TaAlSrBaO6 (F-43m) was studied in HSE06, where its calculated band gap equals 5.25 eV.
a (2 1 3)-oriented Pt2Sc2GeTe surface (I-42d) was studied in r2SCAN (remark: may be polar), where its surface energy equals 1.30 J/m2.